{"formula": "Mg2ZrSnO6", "sg": "R3, no. 146", "xc": "r2SCAN", "energy spacing of the two uppermost valence bands [eV]": 0.00}
{"formula": "Ba3CaLa2Cu6O13", "sg": "Cm, no. 8", "xc": "r2SCAN", "electron density-of-states effective mass [m_e]": 1.6, "300 K effective density of conduction-band states NC [cm^-3]": 4.9e+19, "CB1–CB2 separation within the CBM spin channel [eV]": 0.11, "mh [m_e]": 1.3, "DOS effective mass m*_DOS (holes) [m_e]": 2.1, "effective DOS Nv (T = 300 K) [cm^-3]": 7.8e+19}
{"formula": "Lu5Pd2In4", "sg": "Pbam, no. 55", "xc": "r2SCAN", "density of electronic states at εF [per eV per atom]": 0.50}
{"formula": "ZrTi2Rh4As4", "sg": "Pm, no. 6", "xc": "HSE06", "calculated bandgap [eV]": 0.0}
{"formula": "Y2RuZn2", "sg": "C2/m, no. 12", "xc": "r2SCAN", "principal EFG component Vzz at the Ru site [×10²¹ V/m²]": -6.94, "asymmetry parameter of the electric field gradient at Ru": 0.26, "Ru NQCC (absolute value) [MHz]": 77.2, "highest ν_NQR(Ru) [MHz]": 22.9}
{"formula": "Rb3Cd2SnF9", "sg": "P-3m1, no. 164", "xc": "r2SCAN+SOC", "magnitude of the valence-band spin splitting [meV]": 0.00, "linear-in-k valence-band spin-splitting parameter [eV Å]": 0.00, "spin splitting of the conduction band [meV]": 0.00, "linear spin-splitting coefficient of the conduction band [eV Å]": 0.00}
{"formula": "Na2Mn3Cl8", "sg": "C2/m, no. 12", "xc": "r2SCAN+U", "net magnetization [Bohr magnetons per atom]": 0.0}
{"formula": "Sc4Co3", "sg": "R-3m, no. 166", "xc": "r2SCAN", "density of electronic states at εF [per eV per atom]": 0.35}
{"formula": "Pd8ZnAs2", "sg": "Cm, no. 8", "xc": "r2SCAN", "plasma frequency [eV]": 3.82, "Fermi velocity vF (rms) [×10⁵ m/s]": 4.27, "ρ0 × λ [×10⁻¹⁶ Ω m²]": 15.1, "minimum unscreened plasma frequency [eV]": 3.38, "largest principal plasma frequency [eV]": 4.47, "resistivity × MFP along the best axis [×10⁻¹⁶ Ω m²]": 11.5}
{"formula": "ordered NaInSe0.5S1.5", "sg": "C2, no. 5", "xc": "r2SCAN+rVV10", "shortest In–S distance [Å]": 2.46, "shortest In–Se distance [Å]": 2.58, "shortest Na–S distance [Å]": 2.75}
{"formula": "La3Co4Ga4", "sg": "I-43m", "xc": "r2SCAN", "principal EFG component Vzz at the La site [×10²¹ V/m²]": -21.5, "asymmetry parameter of the electric field gradient at La": 0.07, "La NQCC (absolute value) [MHz]": 107, "highest ν_NQR(La) [MHz]": 23.0, "principal EFG component Vzz at the Co site [×10²¹ V/m²]": -2.12, "asymmetry parameter of the electric field gradient at Co": 0.46}
{"formula": "Ag2CuAuF6", "sg": "P-1, no. 2", "xc": "r2SCAN", "principal EFG component Vzz at the Ag site [×10²¹ V/m²]": -8.51, "asymmetry parameter of the electric field gradient at Ag": 0.36, "principal EFG component Vzz at the Cu site [×10²¹ V/m²]": -18.0, "asymmetry parameter of the electric field gradient at Cu": 0.37, "Cu NQCC (absolute value) [MHz]": 95.9, "highest ν_NQR(Cu) [MHz]": 49.0}
{"formula": "manganese sulfate", "sg": "P-1, no. 2", "xc": "r2SCAN+U shifted to the HSE06 gap", "E_onset (direct absorption, α = 1/μm) [eV]": 5.53, "calculated excess of the optical onset over the energy gap [eV]": 1.13, "E_onset (direct absorption, α = 10/μm) [eV]": 6.60, "α_dir(589 nm) [per μm]": 0.00, "ideal solar cell efficiency for a 0.5 μm thick absorber with direct absorption only [%]": 0.0}
{"formula": "Cs5O2", "sg": "C2/c, no. 15", "xc": "r2SCAN+rVV10", "per-atom electron population of the occupied Cs(5p) states": 5.9, "centre of gravity of the occupied Cs 5p states with respect to the Fermi energy [eV]": -10.03, "per-atom electron population of the occupied O(2p) states": 5.4, "centre of gravity of the occupied O 2p states with respect to the Fermi energy [eV]": -1.57}
{"formula": "Ca3LaSn2", "sg": "Pmc2_1, no. 26", "xc": "r2SCAN", "(ρλ)_max (worst transport axis) [×10⁻¹⁶ Ω m²]": 106, "current spin polarisation P [%]": 75}
{"formula": "La2Cu3AuGa4", "sg": "P-4m2", "xc": "r2SCAN", "average Bader volume of La [Å^3]": 22.0, "average Bader volume of Cu [Å^3]": 16.8, "average Bader volume of Au [Å^3]": 24.0, "average Bader volume of Ga [Å^3]": 17.7}
{"formula": "Ca6MnN5", "sg": "P6_3/mcm, no. 193", "xc": "r2SCAN", "elastic tensor component C11 [GPa]": 152, "elastic tensor component C12 [GPa]": 61.4, "elastic tensor component C13 [GPa]": 40.2, "elastic tensor component C33 [GPa]": 166, "elastic tensor component C44 [GPa]": 31.4}
{"formula": "SrYCuSe3", "sg": "Pnma, no. 62", "xc": "r2SCAN", "shortest Cu–Se distance [Å]": 2.44, "shortest Y–Se distance [Å]": 2.85, "shortest Sr–Se distance [Å]": 3.13}
{"formula": "hcp nickel", "xc": "r2SCAN", "real dielectric function ε1(633 nm)": -17, "imaginary part of the relative permittivity at 633 nm": 21}
{"formula": "CaScCr2O8", "sg": "I-4m2, no. 119", "xc": "r2SCAN+U", "ε″ (interband, 3 eV)": 3.8, "ε″ (interband, 5 eV)": 4.8}
{"formula": "Na2CaPbCl8", "sg": "P2/m, no. 10", "xc": "r2SCAN+rVV10", "average electron effective mass [m_e]": 1.30}
{"formula": "Rb2HgBr3Cl", "sg": "Immm, no. 71", "xc": "r2SCAN+rVV10", "per-atom electron population of the occupied Rb(4p) states": 6.0, "centre of gravity of the occupied Rb 4p states with respect to the top of the valence band [eV]": -9.80, "per-atom electron population of the occupied Hg(5d) states": 10, "centre of gravity of the occupied Hg 5d states with respect to the top of the valence band [eV]": -5.88, "per-atom electron population of the occupied Br(4p) states": 5.7, "centre of gravity of the occupied Br 4p states with respect to the top of the valence band [eV]": -1.51}
{"formula": "Sc2Cu2Zn15", "sg": "R-3m, no. 166", "xc": "r2SCAN", "real dielectric function ε1(633 nm)": -1.3, "imaginary part of the relative permittivity at 633 nm": 18}
{"formula": "C15 PrPt2", "xc": "r2SCAN", "elastic tensor component C11 [GPa]": 241, "elastic tensor component C12 [GPa]": 126, "elastic tensor component C44 [GPa]": 82.8}